Simulation summary

GeSSe, isolated sheet, -1.5% biaxial strain in its plane; GGA-PBEsol (remark: doubtful: the k-mesh, or the interpolation on it, may be too coarse); strain energy 4.662 meV per atom; mean in-plane 2D stress (positive = tensile) -0.921 N/m